crystal & symmetry & method & result \\
\hline
ordered Rb$_{0.25}$Li$_{0.75}$TaO$_{3}$ & Im$\bar{3}$, #204 & r2SCAN meta-GGA & electron density of states mass 0.81 m_e; effective density of conduction states at 300 K 1.8e+19 per cm³; distance to the next conduction band 0.00 eV; hole mass 6.5 m_e; hole density of states mass 29 m_e; effective density of valence states at 300 K 3.8e+21 per cm³ \\
FrF$_{4}$ & P2$_{1}$/c, #14 & r2SCAN meta-GGA & volume 22 Å³ per atom \\
ordered In$_{0.2}$Ga$_{0.4}$Al$_{0.4}$ & C2/m, #12 & r2SCAN meta-GGA & interband ε2 (3 eV) 15; interband ε2 (5 eV) 2.4 \\
Sr$_{2}$MnPt$_{2}$ & Immm, #71 & r2SCAN meta-GGA & energy of formation -0.7 eV per atom \\